| formula | space group | method | mean distance from the Te site to its first shell of neighbours [Å] |
|---|---|---|---|
| C8H8BrNTe2 | P21 | rVV10 | 2.119 |
| HfLi2K2Te4 | C2/m | DFT-HSE06 | 2.815 |
| Cr7Te8 | C2/m | DFT-PBEsol | 2.748 |
| MgSbTe2I | C2/m | DFT-HSE06 | 3.021 |
| N2Te3O | Cc | r2SCAN+D3(BJ) | 2.007 |
| SnMoTe4 | Cm | r2SCAN+rVV10 | 2.832 |